DFT results

| Compound | System | Method | Remark | (+2/0) charge transition level above the VBM of β-Ga2O3 [eV] |
|---|---|---|---|---|
| missing O atom near the interface of noncrystalline Al2O3 with the β-Ga2O3(-201) surface | interface 1, depth 1.1 Å into a-Al2O3, 3 aluminum neighbors | TASK | one site in one model; not converged with the cell's size; a lower structure may be missing; the same calculation in HSE06 missed its lab check | 3.05 |